DFT results

According to PET-MAD-S 1.6 (machine-learned potential), Ca2SrP2 [P-3m1] has a shear modulus (Hill average) of 24.34 GPa, a Young's modulus (Hill average) of 61.18 GPa, a Poisson's ratio (Hill average) of 0.257, a longitudinal speed of sound in a polycrystal of 5.284 km/s, a transverse speed of sound in a polycrystal of 3.022 km/s and an elastic Debye temperature of 326.8 K. At the r2SCAN meta-GGA level, a neutral As vacancy (V_As) (next to 2 Al and 2 In) in AlIn3As4 [P-4m2] (supercell size: 32 atoms, reference: pure elements) shows a formation energy of 3.5 eV. At the DFT (PBEsol) level, the AlSiP3 (100) surface [Pnma] (slab thickness = 11.7 Å) (remark: doubtful: the cells may differ in a second way, such as a distortion that only some of them made, so their differences needn't come from the stated change) shows an ionization potential of 5.2 eV. According to r2SCAN meta-GGA, In2Ti2N [R-3m] has a lattice constant a of 3.131 Å, a lattice constant c of 29.06 Å, a density of 6.853 g/cm³, a mean distance to the nearest neighbour of 2.395 Å and a shortest distance between two atoms of 2.106 Å. At the r2SCAN meta-GGA level, TlK2PO4 [Imm2] (remark: doubtful) shows a hole mass (harmonic mean over directions) of 1.351 m_e. At the mBEEF level, a Cu dopant on an Al site (Cu_Al) (site 2 of 2) in Zr2Al4C5 [C2/m] (1 out of 12) (remark: doubtful: it includes the strain energy of another functional's geometry) shows a substitution energy of 3.3 eV. According to SevenNet-0 (machine-learned potential), AlNb9B17 [C2/m] (near configuration) has an interaction energy of the pair (negative for attraction) of 0.222 eV. According to vdW-DF2, Ir4Co3Ru2 [Imm2] has a density of states within about 0.4 eV of the Fermi level of 1.206 states/eV per atom. According to r2SCAN meta-GGA, the Al2Ag2Ba (100) surface [P4/nmm] (slab thickness = 4.6 Å) has a mean distance to the nearest neighbour of 2.735 Å, a distance between the film's outermost nuclei of 2.917 Å and a shortest distance between two atoms of 2.570 Å. At the rMS-RPBEl level, the (100) surface of PuOF [P4/nmm] (9.8 Å film) (remark: doubtful) shows a work function of 2.0 eV. According to r2SCAN meta-GGA, Zn4AgPd5 [P4/mmm] has a density of states within about 0.2 eV of the Fermi level of 0.229 states/eV per atom. According to HSE06 hybrid DFT, Ti substituting for La in orthorhombic LaGaO3 [Pnma] (1 in 8) (remark: doubtful) has a computed widest gap near the Fermi level of 3.089 eV. Measurements on undoped LaGaO3 (orthorhombic perovskite, Pnma) find a band gap of 4.4 eV. At the HSE06 hybrid DFT level, the Ni4CaBaGe2 (11-20) surface [P-6m2] (slab thickness = 6.1 Å) shows a computed band gap of 0.0 eV. According to r2SCAN meta-GGA, the IrTi2Si2 (100) surface [P4/mbm] (slab thickness = 12.2 Å) has a surface energy of 2.3 J/m2. At the r2SCAN meta-GGA level, an Au dopant on a Si site (Au_Si) in zinc-blende SiGe (25% Au-doped) shows a lattice constant a of 5.605 Å, a mean distance from the doped site to its 4 nearest neighbours of 2.482 Å and a change in volume per atom of 3.357 %. According to HSE06 hybrid DFT, AlBPSb [P3m1] has a shear modulus (Hill average) of 65.21 GPa, a Young's modulus (Hill average) of 159.2 GPa, an elastic constant C11 of 193.9 GPa, an elastic constant C12 of 49.35 GPa, an elastic constant C13 of 33.27 GPa and an elastic constant C33 of 237.9 GPa. At the r2SCAN+SOC level, a neutral Sb-on-P antisite defect (Sb_P) (site 4 of 4) in In7P4Sb3 [P1] (supercell size: 28 atoms, reference: pure elements) (remark: doubtful: it includes the strain energy of another functional's geometry) shows a formation energy of 0.3 eV. According to DFT (PBEsol), CdZnSe2 [Pmn21] (remark: doubtful: the k-mesh, or the interpolation on it, may be too coarse) has a reflectance at 589 nm of 25.81 %, a refractive index at 589 nm of 3.036 and an extinction coefficient at 589 nm of 0.282. At the HISS+SOC level, a 2D form of GaTaOCl4 [C2] (1-layer-thick film) shows an ionization potential of 7.9 eV. At the DFT (PBEsol) level, ZrZn2Ge2 [Cmcm] shows a volume of 16 Å³/atom. At the r2SCAN+rVV10 level, the GaBiO3 (001) surface [P21/c] (slab thickness = 7.5 Å) shows a computed smallest direct gap of 3.581 eV. According to MACE-MPA-0 (machine-learned potential), a Bi dopant on a Sn site (Bi_Sn) in SnCaBa2Se4 [P2/m] (1 out of 4) has a substitution energy of 0.4 eV. According to r2SCAN meta-GGA, the Zn2Lu (110) surface [Imma] (slab thickness = 7.3 Å) has a computed band gap of 0.0 eV. At the r2SCAN meta-GGA level, a neutral Ca vacancy (V_Ca) in CaSO4 [I41/a] (supercell size: 24 atoms, reference: pure elements) shows a formation energy of 11.4 eV. According to HSE12s, Nb4VGe3 [I4/mcm] has a computed band gap of 0.0 eV. According to PBEsol+DMFT, CuAgCs2Br6 [I4/mmm] has a largest lasting moment of a d shell in the paramagnet of 0.008 μB, a largest instantaneous moment of a d shell of 0.304 μB and a mass enhancement of the quasiparticles of 1.000. At the r2SCAN meta-GGA level, a Zn dopant on an In site (Zn_In) in InCu2Ca5 [Fmmm] (1 out of 4) shows a density of states within about 0.4 eV of the Fermi level of 0.625 states/eV per atom. According to HSE12s, Pb3S2Te [C2/m] has a computed band gap of 0.6 eV. At the HSE06 hybrid DFT level, the AgPdPt2Mg4 (11-20) surface [R-3m] (slab thickness = 6.7 Å) shows a computed band gap of 0.0 eV. At the v2-sregTM level, Ir5Co3Rh [Imm2] shows a density of states within about 0.4 eV of the Fermi level of 1.217 states/eV per atom, a spin polarisation near the Fermi level of 5.63 % and a largest spin moment on one atom of 1.326 μB. At the PET-OMAD-S+D3(BJ) (machine-learned potential) level, BiScTe3 [R3m] shows a formation energy of -0.7 eV/atom. At the DFT (PBEsol) level, Dy2Ba3O5Cl2 [Fmmm] shows a density of states within about 0.4 eV of the Fermi level of 0.791 states/eV per atom, a spin polarisation near the Fermi level of -100 % and a largest spin moment on one atom of 4.790 μB.